Calculated properties

Q: What does r²SCAN give for Sr2AgZn2 [C2/m]?
A: The colour CIELAB (L*) is 86, the colour CIELAB (a*) is -1, the colour CIELAB (b*) is 4 and the colour CIELAB (C*) is 4.

Q: What does r²SCAN give for LaCu4 [I-4m2]?
A: The colour CIELAB (L*) is 79, the colour CIELAB (a*) is 6, the colour CIELAB (b*) is 5 and the colour CIELAB (C*) is 8.

Task: estimate the r²SCAN result for Y2Ag3MgSe6 [C2/m].
Answer: colour CIELAB (L*) 53, colour CIELAB (a*) -1, colour CIELAB (b*) -11 and colour CIELAB (C*) 11

Q: What does r²SCAN+rVV10 give for Ba3Sn2Bi2 [C2/m]?
A: The colour CIELAB (L*) is 71, the colour CIELAB (a*) is -2, the colour CIELAB (b*) is 2 and the colour CIELAB (C*) is 3.

Q: What does r²SCAN give for ScZrV2Sb2 [I4mm]?
A: The colour CIELAB (L*) is 74, the colour CIELAB (a*) is 1, the colour CIELAB (b*) is 3 and the colour CIELAB (C*) is 3.

Q: What does r²SCAN give for Cu3Au-type Pt3Sn?
A: The colour CIELAB (L*) is 83, the colour CIELAB (a*) is -1, the colour CIELAB (b*) is 3 and the colour CIELAB (C*) is 3.

Q: What does r²SCAN give for Sr2AuZn [Amm2]?
A: The colour CIELAB (L*) is 82, the colour CIELAB (a*) is 6, the colour CIELAB (b*) is 10 and the colour CIELAB (C*) is 12.

Q: What does r²SCAN+rVV10 give for Tl3CuTe2Se6 [C2/m]?
A: The colour CIELAB (L*) is 81, the colour CIELAB (a*) is 1, the colour CIELAB (b*) is -1 and the colour CIELAB (C*) is 2.

Q: What does r²SCAN give for YRh2Al2 [P4/nmm]?
A: The colour CIELAB (L*) is 79, the colour CIELAB (a*) is 1, the colour CIELAB (b*) is -4 and the colour CIELAB (C*) is 4.

Q: What does r²SCAN give for LaZn13 [Fm-3c]?
A: The colour CIELAB (L*) is 85, the colour CIELAB (a*) is -1, the colour CIELAB (b*) is -1 and the colour CIELAB (C*) is 2.

Task: estimate the r²SCAN result for Y2Co3Ru [R-3m].
Answer: colour CIELAB (L*) 81, colour CIELAB (a*) -2, colour CIELAB (b*) 0.00 and colour CIELAB (C*) 2

Task: estimate the r²SCAN result for CaMg5In2 [Immm].
Answer: colour CIELAB (L*) 89, colour CIELAB (a*) -2, colour CIELAB (b*) 1 and colour CIELAB (C*) 2

Q: What does r²SCAN give for Sr2Rh [Fm-3m]?
A: The colour CIELAB (L*) is 77, the colour CIELAB (a*) is 3, the colour CIELAB (b*) is 5 and the colour CIELAB (C*) is 6.

Q: What does r²SCAN give for TiNb2AuN [P4/mmm]?
A: The colour CIELAB (L*) is 80, the colour CIELAB (a*) is 0.00, the colour CIELAB (b*) is 1 and the colour CIELAB (C*) is 1.

Q: What does r²SCAN give for BaPd2AgIn4 [R-3m]?
A: The colour CIELAB (L*) is 77, the colour CIELAB (a*) is 4, the colour CIELAB (b*) is 11 and the colour CIELAB (C*) is 11.

Q: What does r²SCAN give for Ca2Au2Pb [P4/mbm]?
A: The colour CIELAB (L*) is 82, the colour CIELAB (a*) is 5, the colour CIELAB (b*) is 4 and the colour CIELAB (C*) is 6.

Q: What does r²SCAN give for Y2RhB6 [Pbam]?
A: The colour CIELAB (L*) is 72, the colour CIELAB (a*) is -1, the colour CIELAB (b*) is 0.00 and the colour CIELAB (C*) is 1.

Task: estimate the r²SCAN result for Y3Ag4Si4 [Immm].
Answer: colour CIELAB (L*) 70, colour CIELAB (a*) 4, colour CIELAB (b*) 3 and colour CIELAB (C*) 5

Task: estimate the r²SCAN result for V3Ru2Rh [P4/mmm].
Answer: colour CIELAB (L*) 80, colour CIELAB (a*) 4, colour CIELAB (b*) -1 and colour CIELAB (C*) 4

Task: estimate the r²SCAN result for Hf2IrB2 [P4/mbm].
Answer: colour CIELAB (L*) 76, colour CIELAB (a*) 1, colour CIELAB (b*) 8 and colour CIELAB (C*) 8

Q: What does r²SCAN give for YAgIn [P63/mmc]?
A: The colour CIELAB (L*) is 74, the colour CIELAB (a*) is 8, the colour CIELAB (b*) is 11 and the colour CIELAB (C*) is 14.

Task: estimate the r²SCAN result for ZrRuAl5 [P4/mmm].
Answer: colour CIELAB (L*) 75, colour CIELAB (a*) 3, colour CIELAB (b*) 6 and colour CIELAB (C*) 7

Q: What does r²SCAN give for Ta5Al3 [C2/m]?
A: The colour CIELAB (L*) is 78, the colour CIELAB (a*) is 1, the colour CIELAB (b*) is 0.00 and the colour CIELAB (C*) is 1.

Task: estimate the r²SCAN result for CaLaAuIn [F-43m].
Answer: colour CIELAB (L*) 83, colour CIELAB (a*) -4, colour CIELAB (b*) 4 and colour CIELAB (C*) 6